Computed values

a film of PtAl(100) on In₂O₃(100), lattice match 2 was studied in r2SCAN+rVV10, where its minimum distance across the interface d_min equals 1.74 Å.

Within r2SCAN+rVV10, a film of FeCo(110) on AgAlO₂(101̄0) (remark: this method failed a lab check: work of separation) is found to have a work of separation W_sep of 1.92 J m-2.

the (211) tetragonal Fe₅SiB₂ surface (No. 140) was studied in DFT (r2SCAN), where its surface energy γ equals 2.46 J m-2.

HfS₃(001) covered by Cr(110) was studied in r2SCAN+rVV10 with HSE06 band edges (remark: this method failed a lab check: a barrier's change between two metals on one substrate), where its n-type Schottky barrier height equals 0.139 eV and its p-type Schottky barrier height equals 1.80 eV.

Within r2SCAN+rVV10, a film of Na(100) on RhSi(100) is found to have a work of separation W_sep of 1.28 J m-2, a minimum distance across the interface d_min of 2.87 Å and a ΔΦ (Na relative to RhSi) of -1.90 eV.

Within r2SCAN+rVV10, F-43m CdTe(110) on F-43m ScPdSb(110), fit 2 is found to have a work of separation W_sep of 1.02 J m-2, a minimum distance across the interface d_min of 2.62 Å and an interface dipole barrier of 0.0935 eV.

Within r2SCAN+rVV10, a film of Zr₃O(101̄1) on tetragonal YSi₂(001) is found to have a work of separation W_sep of 3.31 J m-2, a minimum distance across the interface d_min of 2.60 Å and a ΔΦ (Zr₃O relative to YSi₂) of -1.35 eV.

RbDyS₂(112̄0) covered by ScPt₃(100), lattice match 2 was studied in r2SCAN+rVV10 with HSE06 band edges (remark: this method failed a lab check: a barrier's change between two metals on one substrate; 4f levels left out), where its n-type Schottky barrier height equals 0.940 eV and its p-type Schottky barrier height equals 2.20 eV.

a film of TlSbTe₂(011̄2) on CdAs₂(100) was studied in r2SCAN+rVV10, where its work of separation W_sep equals 0.645 J m-2, its minimum distance across the interface d_min equals 2.64 Å and its interface dipole barrier equals 0.398 eV.

rock salt strontium oxide (No. 225) was studied in DFT (r2SCAN), where its work of adhesion at the interface with Ag(001) calculated with the r2SCAN functional equals 0.37 J m-2, its interfacial energy with Ag(001) (r2SCAN) equals 1.25 J m-2 and its r2SCAN wetting ratio with Ag(001) equals 0.19.

Within HSE06 with spin–orbit coupling, the ZnO/MgₓZn₁₋ₓO (x = 0.125) heterojunction, pseudomorphic on GaN(0001) is found to have a conduction-band offset (Mg₀.₁₂₅Zn₀.₈₇₅O minus ZnO) of 0.167 eV, a theoretical Eg(ZnO) of 2.46 eV and a theoretical Eg(Mg₀.₁₂₅Zn₀.₈₇₅O) of 2.73 eV.

Within r2SCAN+rVV10, Fm-3m Al(100) on Cmcm La3TaO7(001) (remark: this method failed a lab check: work of separation) is found to have a work of separation W_sep of 1.01 J m-2.

a film of cubic ZnS(110) on CaI₂(0001) was studied in r2SCAN+rVV10, where its work of separation W_sep equals 0.190 J m-2, its minimum distance across the interface d_min equals 3.64 Å and its interface dipole barrier equals 0.323 eV.

the RbAlF₄(001)/NaF(100) interface was studied in r2SCAN+rVV10 with HSE06 band edges, where its valence-band offset (RbAlF₄ minus NaF) equals 0.553 eV and its conduction-band offset (RbAlF₄ minus NaF) equals 1.38 eV.

the NaI(100)/BaZrO₃(100) interface was studied in r2SCAN+rVV10 with HSE06 band edges, where its valence-band offset (NaI minus BaZrO₃) equals 1.34 eV and its conduction-band offset (NaI minus BaZrO₃) equals 1.13 eV.

a film of CuAl₂(110) on tetragonal MoO₂(100) was studied in r2SCAN+rVV10, where its work of separation W_sep equals 2.32 J m-2, its minimum distance across the interface d_min equals 1.79 Å and its ΔΦ (CuAl₂ relative to MoO₂) equals -1.77 eV.

Within r2SCAN+rVV10, a film of Mo(110) on SrMg₂Sb₂(0001) (remark: this method failed a lab check: work of separation) is found to have a work of separation W_sep of 1.83 J m-2.

Within r2SCAN+rVV10 with HSE06 band edges, trigonal La₂O₃(0001) covered by Ta₅Si₃(110) (remark: this method failed a lab check: a barrier's change between two metals on one substrate) is found to have an n-type Schottky barrier height of 1.58 eV and a p-type Schottky barrier height of 3.70 eV.

AlN(112̄0) covered by IrGe(011) was studied in r2SCAN+rVV10 with HSE06 band edges (remark: this method failed a lab check: a barrier's change between two metals on one substrate), where its n-type Schottky barrier height equals 2.89 eV and its p-type Schottky barrier height equals 2.76 eV.

Within r2SCAN+rVV10, I4/mmm WSi2(001) on Pm-3m HoMg(110) is found to have a work of separation W_sep of 3.66 J m-2, a minimum distance across the interface d_min of 2.69 Å and a ΔΦ (WSi₂ relative to HoMg) of 0.871 eV.

Within DFT (r2SCAN), Hf₅Si₃ on Ge(001) is found to have an interface energy of 0.599 J m-2.

a film of CuMnAs(001) on ScSe(100) was studied in r2SCAN+rVV10, where its work of separation W_sep equals 1.61 J m-2, its minimum distance across the interface d_min equals 2.88 Å and its ΔΦ (CuMnAs relative to ScSe) equals 1.47 eV.

a film of Ta₂Ni(101) on NdS₂(100) was studied in r2SCAN+rVV10 (remark: this method failed a lab check: work of separation), where its work of separation W_sep equals 2.19 J m-2.

Within r2SCAN+rVV10, R-3 CaSnO3(0001) on P42/m La2Pd2O5(110) is found to have a work of separation W_sep of 1.46 J m-2, a minimum distance across the interface d_min of 2.25 Å and an interface dipole barrier of -1.85 eV.

SrCaGe(101) covered by Ag₃Sn(001) was studied in r2SCAN+rVV10 with HSE06 band edges (remark: this method failed a lab check: a barrier's change between two metals on one substrate), where its n-type Schottky barrier height equals 0.0953 eV and its p-type Schottky barrier height equals 0.761 eV.

Within r2SCAN+rVV10, a film of Ag(111) on Ba₂ZrS₄(001) (remark: this method failed a lab check: work of separation) is found to have a work of separation W_sep of 0.843 J m-2.

a film of CuTe(001) on Si₂N₂O(110) was studied in r2SCAN+rVV10 (remark: this method failed a lab check: work of separation), where its work of separation W_sep equals 0.353 J m-2.

a film of tetragonal HfO₂(100) on Ge(111), lattice match 3 was studied in r2SCAN+rVV10, where its work of separation W_sep equals 1.22 J m-2, its minimum distance across the interface d_min equals 1.81 Å and its interface dipole barrier equals -1.61 eV.

Within r2SCAN+rVV10, I-42d AgAlTe2(101) on P63mc ZnO(11-20) is found to have a work of separation W_sep of 0.898 J m-2, a minimum distance across the interface d_min of 1.77 Å and an interface dipole barrier of -0.256 eV.

a film of CdGeAs₂(101) on c-BN(110) was studied in r2SCAN+rVV10, where its work of separation W_sep equals 0.373 J m-2, its minimum distance across the interface d_min equals 2.21 Å and its interface dipole barrier equals -0.386 eV.

Pm-3m Ca3SnO(100) on P42/nmc HfO2(001) was studied in r2SCAN+rVV10 with HSE06 band edges, where its valence-band offset (Ca₃SnO minus HfO₂) equals 5.80 eV and its conduction-band offset (Ca₃SnO minus HfO₂) equals -0.259 eV.

Within r2SCAN+rVV10 with HSE06 band edges, the AlInP₂(112) [zincblende (110)]/ZnO(112̄0) interface is found to have a valence-band offset (AlInP₂ minus ZnO) of 1.54 eV and a conduction-band offset (AlInP₂ minus ZnO) of 1.21 eV.